First-principles data

zinc-blende GaP (F-43m), complex of a P monovacancy and Te substituting for P (V<sub>P</sub>–Te<sub>P</sub>), q = 0 by r²SCAN (remark: such values missed their lab check, which had only other elements; one k-point can split like atoms by about 0.3 eV) → initial-state Ga 2p BE shift vs. pristine bulk (one atom, 1.8 Å from defect center) 0.52 eV, ΔE<sub>B</sub>(Ga 2p) relative to the perfect crystal (initial state, mean of 2 atoms 2.7 Å from the defect centre) 0.40 eV, ΔE<sub>B</sub>(Ga 2p) relative to the perfect crystal (initial state, mean of 2 atoms 3.3 Å from the defect centre) 0.19 eV, ΔE<sub>B</sub>(P 2p) relative to the perfect crystal (initial state, mean of 2 atoms 3.3 Å from the defect centre) -0.07 eV, initial-state P 2p BE shift vs. pristine bulk (one atom, 3.4 Å from defect center) -0.08 eV, initial-state Ga 2p BE shift vs. pristine bulk (one atom, 3.7 Å from defect center) 0.21 eV
beta-Ga<sub>2</sub>O<sub>3</sub> (C2/m), Pt substituting for Ga (Pt<sub>Ga</sub>), charge state -1, at the Ga site coordinated by 6 O at 1.94–2.07 Å by r²SCAN (remark: such values missed their lab check, which had only other elements) → gallium 2p initial-state chemical shift in binding energy, referenced to the perfect lattice and averaged over the 2 atoms in the lower-valued of 2 distinct sets lying 3.1 Å from the centre of the defect -0.52 eV, initial-state chemical shift of the gallium 2p binding energy, referenced to the perfect lattice, for the atom with the higher value of 2 distinct kinds lying 3.1 Å from the centre of the defect -0.17 eV, initial-state Ga 2p BE shift vs. pristine bulk (one atom, 3.2 Å from defect center) -0.39 eV, gallium 2p initial-state chemical shift in binding energy, referenced to the perfect lattice and averaged over the 2 atoms in the lower-valued of 2 distinct sets lying 3.3 Å from the centre of the defect -0.24 eV, initial-state chemical shift of the gallium 2p binding energy, referenced to the perfect lattice, for the atom with the higher value of 2 distinct kinds lying 3.3 Å from the centre of the defect -0.19 eV, initial-state Ga 2p ΔBE referenced to the defect-free host (1 atom, distance to defect center 3.4 Å, algebraic minimum over 2 nonequivalent sites at that distance) -0.56 eV
CuAu-I ordered In<sub>0.5</sub>Ga<sub>0.5</sub>As, complex of an As monovacancy and Te substituting for As (V<sub>As</sub>–Te<sub>As</sub>), alternating In and Ga (001) planes (real alloy largely random), charge state +2 by r²SCAN (remark: such values missed their lab check, which had only other elements; one k-point can split like atoms by about 0.3 eV) → initial-state Ga 2p BE shift vs. pristine bulk (one atom, 4.9 Å from defect center) 0.84 eV